Calculated properties

- Pd3Tl2Se2(0001) surface [R-3m, rhombohedral]: the study of adsorption in HSE06+D4 (starting from r2SCAN's structures) energy of adsorption of OH from the D4-corrected HSE06 hybrid functional 0.91 eV, difference in adsorption energies (O minus OH) at the HSE06-D4 level 1.37 eV